Computed values

Calculations on a Cl atom (bonded to Si; accepting an H bond from N; Cl-Si 2.21 Å) of intact adsorbed SiHCl3 on amorphous Si3N4 bearing 4.3 NH2 groups and 4.3 NH groups per square nanometer (surface coverage 0.86 nm⁻²) with HSE06 ΔSCF on r2SCAN+rVV10 geometries (remark: not checked against measurements; one small patch, and a learned potential made the glass; the surface is metastable, as it has a lower form) yield a Cl 2p3/2 XPS chemical shift referenced to the Cl atom bonded to Si in the free SiHCl3 molecule of -3.87 eV.
Calculations on migration of the As interstitial in argutite (GeO2) (path: the lowest for long-range travel along one line, charge +3) with r2SCAN (remark: not checked against measurements) yield a migration energy barrier of 1.91 eV.